| formula | space group | theory | net magnetic moment μ [μB per atom] |
|---|---|---|---|
| triclinic Ba2Sr2BeO5 | P-1 | r2SCAN+rVV10 | 0.00 |